DFT results

HSE06 run on (11-20)-oriented PdMg3 surface (P6_3/mmc), 9.2 Å film (remark: doubtful) finished: DOS near EF (about ±0.2 eV) = 0.415 states/eV per atom
HSE06 run on CaZrP (P4/nmm) finished: DOS near EF (about ±0.2 eV) = 0.197 states/eV per atom
LDA run on ZrTa2Al4 (I4/mmm), (101) surface, 8.4 Å film finished: DOS near EF (about ±0.2 eV) = 0.740 states/eV per atom
r2SCAN run on (100)-oriented Ni8V surface (I4/mmm), 11.1 Å film (remark: doubtful) finished: DOS near EF (about ±0.2 eV) = 0.873 states/eV per atom, spin polarization P close to the Fermi level = -64.74 %, maximum atom-resolved spin moment = 0.955 μB
PBEsol run on TiNbMo4Ru2 (R-3m), (11-20) surface, 4.4 Å film finished: DOS near EF (about ±0.2 eV) = 1.122 states/eV per atom
HSE06 run on (110)-oriented ZnCoRuTa surface (F-43m), 8.5 Å film finished: DOS near EF (about ±0.2 eV) = 0.431 states/eV per atom
HSE06 run on (110)-oriented Mg3CaSr2 surface (P4/mmm), 5.7 Å film finished: DOS near EF (about ±0.2 eV) = 0.815 states/eV per atom
HSE06 run on Ni2CuAl3 (P4/mmm), (110) surface, 8.2 Å film (remark: doubtful) finished: DOS near EF (about ±0.2 eV) = 0.289 states/eV per atom
PBEsol run on Sr6PtBi2 (P-62m), (10-10) surface, 7.6 Å film finished: DOS near EF (about ±0.2 eV) = 0.624 states/eV per atom
r2SCAN+D3(BJ) run on Sc5Ag4Al (P4/mmm), (110) surface, 9.6 Å film finished: DOS near EF (about ±0.2 eV) = 0.883 states/eV per atom
N12 run on (001)-oriented NiSbTe surface (P2_13), 9.4 Å film finished: DOS near EF (about ±0.2 eV) = 0.476 states/eV per atom
PBEsol run on (001)-oriented SnAuSb surface (Pbca), 13.1 Å film finished: DOS near EF (about ±0.2 eV) = 0.306 states/eV per atom
WC run on LuLaO2 (R-3m) finished: DOS near EF (about ±0.2 eV) = 0.219 states/eV per atom
PBEsol run on (010)-oriented LiO3 surface (Imm2), 7.5 Å film finished: DOS near EF (about ±0.2 eV) = 0.197 states/eV per atom
HSE12 run on Ta5Co (Cmmm), (010) surface, 13.3 Å film finished: DOS near EF (about ±0.2 eV) = 0.620 states/eV per atom
BEEF-vdW run on CaLa, (110) film, about 10 Å thick ({100} on the underlying cubic axes), with Ba for the outermost Ca finished: DOS near EF (about ±0.2 eV) = 1.732 states/eV per atom
SG4 run on Hf6Sn2Ge (P-62m), (10-10) surface, 13.1 Å film finished: DOS near EF (about ±0.2 eV) = 0.841 states/eV per atom
GAM run on (010)-oriented NbHf3CN2 surface (Imm2), 9.0 Å film finished: DOS near EF (about ±0.2 eV) = 0.537 states/eV per atom
BEEF-vdW run on Al5NiFe4 (P4/mmm) finished: DOS near EF (about ±0.2 eV) = 1.106 states/eV per atom, spin polarization P close to the Fermi level = -14.59 %, maximum atom-resolved spin moment = 0.352 μB
LDA run on V9Ir (C2/m), (100) surface, 12.0 Å film finished: DOS near EF (about ±0.2 eV) = 1.340 states/eV per atom
MS1 run on (100)-oriented ordered Hf0.8Ti0.2N surface (I4/m), 3.5 Å film finished: DOS near EF (about ±0.2 eV) = 0.468 states/eV per atom
PBEsol run on PtPd4Bi (C2/m) finished: DOS near EF (about ±0.2 eV) = 0.658 states/eV per atom, shear modulus (VRH average) = 39.76 GPa, Hill Young's modulus EH = 111.1 GPa, Poisson's ratio from the Hill-averaged bulk and shear moduli = 0.397, polycrystalline P-wave velocity = 4.042 km s⁻¹, shear sound speed (polycrystalline) = 1.668 km s⁻¹
PBEsol run on BaPt3 (R-3m), (11-20) surface, 4.5 Å film finished: DOS near EF (about ±0.2 eV) = 0.645 states/eV per atom
BLYP run on FeTaZr2, film with its surfaces parallel to the (110) planes, about 9 Å thick, with Ru for the outermost Fe finished: DOS near EF (about ±0.2 eV) = 0.882 states/eV per atom
HISS run on AlIn2 (C2/c) finished: DOS near EF (about ±0.2 eV) = 0.374 states/eV per atom
HSE06 run on Zr4NS (I41md), (110) surface, 8.4 Å film finished: DOS near EF (about ±0.2 eV) = 0.663 states/eV per atom
r2SCAN run on (110)-oriented ordered TaNiGe0.5Si0.5 surface (Pmc2_1), 9.8 Å film finished: DOS near EF (about ±0.2 eV) = 0.781 states/eV per atom
PBEsol run on (10-10)-oriented AlNi3U2 surface (P6_3/mmc), 4.5 Å film finished: DOS near EF (about ±0.2 eV) = 2.147 states/eV per atom, spin polarization P close to the Fermi level = 37.39 %, maximum atom-resolved spin moment = 1.639 μB
r2SCAN+SOC run on (111)-oriented GaTi3 surface (Pm-3m), 6.9 Å film finished: DOS near EF (about ±0.2 eV) = 1.730 states/eV per atom
LDA run on SrCu2As2, (100) film, about 11 Å thick (on the ordered crystal's own axes), with Ag for the outermost Cu finished: DOS near EF (about ±0.2 eV) = 0.326 states/eV per atom
MS-PBEl run on (10-10)-oriented SnPtMg surface (P-62m), 4.3 Å film (remark: doubtful) finished: DOS near EF (about ±0.2 eV) = 0.352 states/eV per atom
HSE06 run on (11-20)-oriented Ti5Mg surface (P-6m2), 7.3 Å film finished: DOS near EF (about ±0.2 eV) = 0.625 states/eV per atom